Computed values

Calculations on V(Zr)^{×} (next to 1 Nb, 12 Zn and 3 Zr) in HfZr2NbZn8 intermetallic [Cm] (36 atoms/cell) with r2SCAN+SOC yield a density of states within about 0.4 eV of the Fermi energy of 0.755 states/eV per atom.

With DFT-PBEsol, we obtain for ordered Ti5Ta0.5Nb0.5 [C2/m] (remark: doubtful: it relaxed to a cell whose proportions differ from the given one's by over 8%) a density of states within about 0.4 eV of the Fermi energy of 1.543 states/eV per atom, a polycrystalline shear modulus in the Voigt-Reuss-Hill approximation of 22.63 GPa, a polycrystalline Young's modulus (Hill) of 64.11 GPa, a maximum phonon frequency at Γ (simulation cell) of 256.9 cm-1, a mixing enthalpy with respect to Cmmm Ti5Ta and Cmmm Ti5Nb of 0.246 meV atom⁻¹ and a Hill-averaged Poisson ratio of 0.416.